Computed values

1. Cu4Ru2Ba2P5 (No. 123): DFT (r2SCAN) ρ 6.18 g/cm³, energy above the lowest-energy combination of other phases 22 meV per atom, cohesive energy per atom 4.48 eV/atom, D(E_F) 0.41 per eV per atom
2. Y3Th5Co5Si9 (Amm2): DFT (r2SCAN) shear modulus of elasticity 35 GPa, tensile modulus 94 GPa
3. ZnReTa2 (No. 225): DFT-PBEsol volume 15.9 Å³ per atom
4. V4Al2O9 (No. 165): hybrid DFT (HSE06) calculated VBM–CBM gap 2.21 eV